Simulation summary

Cd3HgS4 [Cm, No. 8] by Stillinger-Weber (force field) -> enthalpy of mixing ΔH_mix from the P63mc end members CdS and HgS 0.058 meV per atom